Compound, System, Functional, Remark, d_min(Pd-Pd) in the cluster [Å], Nearest-neighbor distance to a surface O atom [Å], Overall charge state of the cluster from Bader charge analysis [e], "m_s of the cluster (Hirshfeld, net) [Bohr magnetons]", Adhesion energy from a single-point free-cluster reference at the supported geometry (positive if bound) [eV]
adsorbed palladium cluster of 3 atoms on clean RuO2(110), most stable isomer not lying flat on the surface, PBEsol, the slab's magnetism may be an artefact, 2.49, 2.12, 0.51, 0.0, 3.75